First-principles data

- CdSnSiGeO7 in P1: PBEsol energy of mixing from CdSnGe2O7 and CdSnSi2O7 in the C2 structure 1.919 meV/atom